First-principles data

MS2 gives Cs2AuH5 (space group I4mm) (-2% biaxial strain in the (001) plane) a hole mass (harmonic mean over directions) of 1.442 m_e, an energy relative to the unstrained cell of 1.305 meV/atom and a mean in-plane stress, positive in tension of -0.360 GPa.

PBEsol predicts that orthorhombic Ag₂SeSiTe₂ (space group Cmc2₁) (remark: doubtful: the gap is so narrow that the bands may be inverted) has a hole mass (harmonic mean over directions) of 0.492 m_e.